First-principles data

Calculations on a surface Ru atom (bonded to 9 Ru, and to 2 C of the adsorbate; 0.1 Å above the adsorbate-free surface's top heavy atom; one of 2 alike) beside reacted thiophene (rearranged) on pristine ruthenium (0001) substrate (adsorption density 0.99 nm⁻²) with RPBE ΔSCF on r2SCAN+rVV10 geometries (remark: its lab check passed, but had no case like this; other products may be lower) yield a Ru 3d5/2 BE (vs. E_F, one-point calibration to experiment) of 279.69 eV and a Ru 3d5/2 core-level shift with respect to the substrate line of -0.30 eV.